chalcopyrite copper aluminum disulfide in I-42d | r²SCAN | maximum longitudinal piezoelectric stress coefficient 0.15 C/m² | longitudinal d_max 1.4 pC/N | max. piezo charge constant d (shear mode) 2.7 pC/N | absolute value of the hydrostatic piezoelectric charge coefficient 0.0 pC/N | maximum longitudinal piezoelectric voltage coefficient g_33* 20.5 mV m/N | maximum k_t² 0.2 %
Sn2GeSi in I-42d | r²SCAN | maximum longitudinal piezoelectric stress coefficient 0.03 C/m² | longitudinal d_max 0.3 pC/N | max. piezo charge constant d (shear mode) 0.6 pC/N | absolute value of the hydrostatic piezoelectric charge coefficient 0.0 pC/N | maximum longitudinal piezoelectric voltage coefficient g_33* 2.1 mV m/N | maximum k_t² 0.0 %
Ba3SrSi2 (barium strontium silicide) in Pmc21 | r²SCAN | maximum longitudinal piezoelectric stress coefficient 0.20 C/m² | longitudinal d_max 6.2 pC/N | max. piezo charge constant d (shear mode) 10.6 pC/N | absolute value of the hydrostatic piezoelectric charge coefficient 2.0 pC/N | maximum longitudinal piezoelectric voltage coefficient g_33* 25.2 mV m/N | maximum k_t² 0.4 %
GaHfSbO6 in P42nm | r²SCAN | maximum longitudinal piezoelectric stress coefficient 0.31 C/m² | longitudinal d_max 1.3 pC/N | max. piezo charge constant d (shear mode) 2.9 pC/N | absolute value of the hydrostatic piezoelectric charge coefficient 0.8 pC/N | maximum longitudinal piezoelectric voltage coefficient g_33* 9.1 mV m/N | maximum k_t² 0.2 %
BaCaCdSb2 (barium calcium cadmium antimonide) in Cmc21 | r2SCAN+rVV10 and r2SCAN | maximum longitudinal piezoelectric stress coefficient 0.38 C/m² | longitudinal d_max 8.0 pC/N | max. piezo charge constant d (shear mode) 16.1 pC/N | absolute value of the hydrostatic piezoelectric charge coefficient 0.2 pC/N | maximum longitudinal piezoelectric voltage coefficient g_33* 46.9 mV m/N | maximum k_t² 1.4 %
Na3Eu(CO3)3 in Ama2 | r2SCAN and HSE06 | maximum longitudinal piezoelectric stress coefficient 0.25 C/m² | longitudinal d_max 3.3 pC/N | max. piezo charge constant d (shear mode) 6.2 pC/N | absolute value of the hydrostatic piezoelectric charge coefficient 1.3 pC/N | maximum longitudinal piezoelectric voltage coefficient g_33* 53.9 mV m/N | maximum k_t² 1.0 %
Ca2ZnAs2 (calcium zinc arsenide) in Cmc21 | r²SCAN | maximum longitudinal piezoelectric stress coefficient 0.86 C/m² | longitudinal d_max 21.4 pC/N | max. piezo charge constant d (shear mode) 29.8 pC/N | absolute value of the hydrostatic piezoelectric charge coefficient 5.8 pC/N | maximum longitudinal piezoelectric voltage coefficient g_33* 122 mV m/N | maximum k_t² 7.1 %
Ag2CdSnS4 in Pmn21 | r2SCAN+rVV10 and r2SCAN | maximum longitudinal piezoelectric stress coefficient 0.48 C/m² | longitudinal d_max 11.6 pC/N | max. piezo charge constant d (shear mode) 21.4 pC/N | absolute value of the hydrostatic piezoelectric charge coefficient 1.1 pC/N | maximum longitudinal piezoelectric voltage coefficient g_33* 124 mV m/N | maximum k_t² 2.8 %
LaMg2TaN4 in Pmn21 | r²SCAN | maximum longitudinal piezoelectric stress coefficient 1.09 C/m² | longitudinal d_max 13.0 pC/N | max. piezo charge constant d (shear mode) 17.5 pC/N | absolute value of the hydrostatic piezoelectric charge coefficient 0.8 pC/N | maximum longitudinal piezoelectric voltage coefficient g_33* 88.2 mV m/N | maximum k_t² 5.2 %
GeTa3(PO4)6 in R3 | PBEsol+U | maximum longitudinal piezoelectric stress coefficient 0.20 C/m² | longitudinal d_max 1.7 pC/N | max. piezo charge constant d (shear mode) 3.6 pC/N | absolute value of the hydrostatic piezoelectric charge coefficient 0.3 pC/N | maximum longitudinal piezoelectric voltage coefficient g_33* 18.3 mV m/N | maximum k_t² 0.3 %
MnV4Se8 (manganese vanadium selenide) in F-43m | r2SCAN and HSE06 | maximum longitudinal piezoelectric stress coefficient 0.06 C/m² | longitudinal d_max 0.8 pC/N | max. piezo charge constant d (shear mode) 1.5 pC/N | absolute value of the hydrostatic piezoelectric charge coefficient 0.0 pC/N | maximum longitudinal piezoelectric voltage coefficient g_33* 5.9 mV m/N | maximum k_t² 0.0 %
CuIn5Se4S4 in P-42m | r2SCAN+rVV10 and r2SCAN | maximum longitudinal piezoelectric stress coefficient 0.37 C/m² | longitudinal d_max 6.9 pC/N | max. piezo charge constant d (shear mode) 14.1 pC/N | absolute value of the hydrostatic piezoelectric charge coefficient 0.0 pC/N | maximum longitudinal piezoelectric voltage coefficient g_33* 64.7 mV m/N | maximum k_t² 1.7 %
Ag2CuVTe4 (silver copper vanadium telluride) in P-42m | r2SCAN+rVV10 and r2SCAN | maximum longitudinal piezoelectric stress coefficient 0.18 C/m² | longitudinal d_max 9.7 pC/N | max. piezo charge constant d (shear mode) 23.6 pC/N | absolute value of the hydrostatic piezoelectric charge coefficient 0.0 pC/N | maximum longitudinal piezoelectric voltage coefficient g_33* 106 mV m/N | maximum k_t² 0.9 %
CaLa4Si3O13 in P63 | r²SCAN | maximum longitudinal piezoelectric stress coefficient 0.34 C/m² | longitudinal d_max 1.3 pC/N | max. piezo charge constant d (shear mode) 11.7 pC/N | absolute value of the hydrostatic piezoelectric charge coefficient 2.5 pC/N | maximum longitudinal piezoelectric voltage coefficient g_33* 8.9 mV m/N | maximum k_t² 0.4 %
HgBeS2 (mercury beryllium sulfide) in Cm | r²SCAN | maximum longitudinal piezoelectric stress coefficient 0.46 C/m² | longitudinal d_max 5.3 pC/N | max. piezo charge constant d (shear mode) 10.5 pC/N | absolute value of the hydrostatic piezoelectric charge coefficient 1.4 pC/N | maximum longitudinal piezoelectric voltage coefficient g_33* 43.8 mV m/N | maximum k_t² 1.3 %
Cu3B7O13Br in F-43c | r2SCAN and HSE06 | maximum longitudinal piezoelectric stress coefficient 0.62 C/m² | longitudinal d_max 3.1 pC/N | max. piezo charge constant d (shear mode) 5.4 pC/N | absolute value of the hydrostatic piezoelectric charge coefficient 0.0 pC/N | maximum longitudinal piezoelectric voltage coefficient g_33* 9.9 mV m/N | maximum k_t² 0.4 %